VTe2/single-layer MoS2 contact / r²SCAN+rVV10 / unrelaxed work of separation 0.285 J/m² / spacing 3.578 Å / work function of the contact 4.839 eV / change of vacuum level on adding the sheet 0.114 eV
monolayer MoS2 on PtTe2 / r²SCAN+rVV10 / unrelaxed work of separation 0.286 J/m² / spacing 3.453 Å / work function of the contact 4.391 eV / change of vacuum level on adding the sheet 0.190 eV